DFT results

## gaseous OsOCl⁻, singlet, anion of: chlorooxoosmium
ωB97X-D3(BJ) results
harmonic wavenumber (mode 1 of 4 in ascending order): 49 cm-1
harmonic wavenumber (mode 2 of 4 in ascending order): 52 cm-1
harmonic wavenumber (mode 3 of 4 in ascending order): 331 cm-1
harmonic wavenumber (mode 4 of 4 in ascending order): 954 cm-1

## atomic O adsorbed on bare anatase TiO2(001), surface coverage 0.78 /nm²
RPBE-D3//r²SCAN+rVV10 results
remark: not checked against measurements; the real surface's reconstruction is left out; a bond of the surface opens
adsorption energy (negative if bound): -2.81 eV
adsorption energy (against half a free O2 molecule): 0.08 eV

## W (wolfram) [Im-3m, cubic], free-standing 0.47 nm diameter [111] nanowire, 3 atoms/cell, 300 K, I ∥ wire axis
PBEsol on rescaled r²SCAN geometries results
remark: not checked against measurements; functionals differ widely on its moments
ballistic conductance: 6.99 G₀
ballistic conductance per cross-sectional area: 3.14 ×10¹⁵ S/m²
ratio to the bulk's ballistic conductance per area: 3.29
ratio to the bulk's conductivity (at the same constant relaxation time): 2.09

## 4H-carborundum, defect pair of a native carbon interstitial and the nitrogen interstitial (C_i–N_i), 4H polytype, charge 0, spin 1/2, about C1 symmetry, nucleus: Si with 4 C at 1.84 to 1.89 Å, 2.75 Å from the atom with the most spin
DD-PBE0 on HSE06 geometries results
remark: this charge is never the stable one
net spin on the atom (in its Voronoi cell): 0.039 electrons